{"compound": "the reaction AlFI2* → AlI2* + F* on Al-terminated γ-TiAl(110)", "method": "harmonic transition-state theory on r²SCAN+rVV10//rev-vdW-DF2", "remark": "the same calculation in rev-vdW-DF2 missed its lab check on barriers; the slab's lower magnetic state isn't used", "log10 of the forward rate constant in s⁻¹ at 200 °C": 6.3, "log10 of the forward rate constant in s⁻¹ at 300 °C": 7.5, "log10 of the forward rate constant in s⁻¹ at 400 °C": 8.3, "log10 of the backward rate constant in site⁻¹ s⁻¹ at 300 °C and unit coverages": 10.7, "log10 of the probability of reaction per surface impingement from the gas at 300 °C": 0.0}
{"compound": "TiI4 + (CH3)2NNH2 → Ti(CH3N(CH3)NH)I3 + HI (protonolysis, gas phase)", "method": "ωB97X-D3(BJ)", "internuclear separation of the reacting Ti–I bond in the first reactant [angstrom]": 2.49, "Mayer bond order in reactant 1 of the Ti–I bond involved in the reaction": 1.33, "Hirshfeld charge q_Ti in reactant 1 [e]": 0.17, "separation between the H and N atoms of the second reactant's reacting bond [angstrom]": 1.01, "Mayer bond order (MBO) of the reactive H–N bond in the second reactant": 0.99}
{"compound": "atomic F adsorbed on Pt(111), with a quarter layer of O in fcc hollows (2×2)", "system": "coverage 0.94 per nm²", "method": "vdW-DF2", "shortest bond from adsorbate F to surface Pt [angstrom]": 2.02}
{"compound": "Ge3≡Ge• dangling bond near the SiO2/Ge(001) interface", "system": "0.7 Å into the Ge from interface 1, total charge 0, reaction: Ge• + H2 → Ge-H + H", "method": "DFT-HSE06", "remark": "one path at one site in one model; not checked against measurements", "energy change from the isolated neutral dangling bond and gaseous H2 to the initial state [eV]": 0.02, "transition-state energy relative to the isolated neutral dangling bond and gas-phase H2 [eV]": 1.57, "E_FS − E(DB⁰) − E(H2, gas) [eV]": 1.46, "ΔE of reaction, isolated reactants to isolated products [eV]": 1.43}
{"compound": "the gas-phase dissociation SrBr → Sr + Br", "method": "PBE0-D3(BJ)//ωB97X-D3(BJ)", "remark": "not checked against measurements", "BDE at 0 K [eV]": 3.77}
{"compound": "Au substituting for S in free-standing monolayer 1T-HfS2", "method": "rev-vdW-DF2", "remark": "depends on the cell's size; a lower bound, as the guest's own compounds aren't counted; not checked against measurements", "formation energy at q = 0 under hafnium-rich conditions with face-centered cubic gold as the Au source [eV]": 0.16, "formation energy at q = 0 under sulfur-rich conditions with face-centered cubic gold as the Au source [eV]": 2.52}
{"compound": "substrate-free MoS2 monolayer with sulfur vacancies on 1/16 of its top-face S sites and adsorbed CO", "system": "molecular adsorption, coverage 0.72 nm⁻²", "method": "r²SCAN+rVV10", "remark": "not fully relaxed", "shortest bond from adsorbate C to surface Mo [angstrom]": 2.15, "largest-magnitude change in C-O bond length on adsorption (signed) [angstrom]": 0.058}
{"compound": "clean iridium (111) surface", "system": "MoO2Cl2 adsorbed, supercell area of 1.02 nm²", "method": "transition-state theory on rev-vdW-DF2//r²SCAN+rVV10", "remark": "this method missed its lab check on desorption; the adsorbed molecule has a nearly broken bond", "Arrhenius activation energy E_a,des for desorption of the intact molecule, T = 250 °C [eV]": 1.69, "log10 of the rate constant for non-dissociative desorption in s⁻¹ at 150 °C": -2.1, "log10 of the rate constant for non-dissociative desorption in s⁻¹ at 250 °C": 1.7, "log10 of the rate constant for non-dissociative desorption in s⁻¹ at 350 °C": 4.3, "log10 of the rate constant for non-dissociative desorption in s⁻¹ at 450 °C": 6.2}
{"compound": "anyuiite (AuPb2)", "system": "after r2SCAN structural relaxation", "method": "HSE06 + Boltzmann transport with a constant mean free path", "remark": "the same calculation in r2SCAN missed its lab check", "n_H(295 K) from the magnitude of the mean Hall coefficient [×10²² cm⁻³]": 12.9, "Hall mobility at 295 K divided by the mean free path in nm [cm2/V·s]": 0.322}
{"compound": "W replacing Ga, plus added H, near the interface of an amorphous Al2O3 layer on amorphous InGaZnO4", "system": "6.7 angstroms inside the InGaZnO4 (amorphous) from interface 1", "method": "HISS", "remark": "one site in one model; includes a wider rearrangement of the stack; not checked against measurements", "energy change on passivation, atoms exchanged with H2 molecules, Fermi level at midgap of amorphous InGaZnO4 (negative if exothermic) [eV]": -1.87}
{"compound": "single gas-phase pair of neutral Mg and Os atoms", "system": "lowest-lying state found, unrestricted orbitals", "method": "scalar-relativistic r²SCAN", "difference between the numbers of majority- and minority-spin electrons at 1.5 Å": 2, "difference between the numbers of majority- and minority-spin electrons at 1.6 Å": 2, "difference between the numbers of majority- and minority-spin electrons at 1.8 Å": 2, "difference between the numbers of majority- and minority-spin electrons at 2 Å": 4, "difference between the numbers of majority- and minority-spin electrons at 2.2 Å": 4, "difference between the numbers of majority- and minority-spin electrons at 2.4 Å": 4}
{"compound": "one F atom filling a monovacancy 4.4 Å beneath the W(110) surface", "system": "relaxed F position: off-site", "method": "rev-vdW-DF2", "remark": "this method missed its lab check on pure metals", "incorporation energy of F in place of W (F supplied by gaseous HF minus ½ H2, displaced atom going to crystalline W) [eV]": 4.61}